First-principles data

According to PBEsol, interstitial O diffusion along the Σ3 (112)[1-10] symmetric tilt boundary of CsCl-type RuAl (remark: not checked against measurements) has an energy barrier to migration along [1-10] of 1.10 eV, an energy barrier to migration along [11-1] of 1.68 eV, a migration barrier along the easiest direction, referenced to bulk of -0.28 eV and a migration barrier in the easiest direction minus the bulk's, plus the segregation energy of -0.86 eV.
At the rev-vdW-DF2 level, the band of the O-H stretch of hydrogen-bonded OH bonded to Si (the lower in wavenumber of 2 such; one mode per cell) at the reacting site after the step Hf-O-H* + InMe3 → Hf-O-InMe2* + CH4 (earlier: HfCl4 binds at O-H and loses Cl as HCl, then H2O replaces the grafted group's Cl with OH, releasing HCl (three times)) on hydroxylated α-cristobalite SiO<sub>2</sub>(101) (single silanols, 4.9 OH/nm²) (cell area 1.6 nm²) (remark: the product may have lower forms) shows an average length of the bonds undergoing the stretching vibration of 1.014 Å.